When a slab model of the orthorhombic Pca21 HfO2 (100) surface (free-standing, 6 cation layers) (Mg-doped in the second cation plane, 1 Hf replaced and 1 O removed per 1×2 cell of 51 Å², no adsorbates, polar axis c) is calculated with one-shot HSE06 on r²SCAN+rVV10 orbitals and geometries (remark: the same calculation in r2SCAN+rVV10 missed its lab check; the doped film is only metastable with the dopants in the middle; includes a rearrangement of a face with the dopants in the middle), the ΔE_seg from the slab center, negative if favorable is -0.761 eV per Mg.